Q: What does r2SCAN give for Ir₃RuY₂Ge₄ [P-4m2]?
A: The cell volume per atom is 17.7 Å^3/atom.

Q: What does r2SCAN+rVV10 give for Ti₃CrTe₈ [R-3m]?
A: The cell volume per atom is 27.9 Å^3/atom.

Task: estimate the r2SCAN result for Ga₂CdTeO₆ [C2/c].
Answer: cell volume per atom 13.1 Å^3/atom

Task: estimate the r2SCAN result for Li2PuMo2O10 [P-1].
Answer: cell volume per atom 15.0 Å^3/atom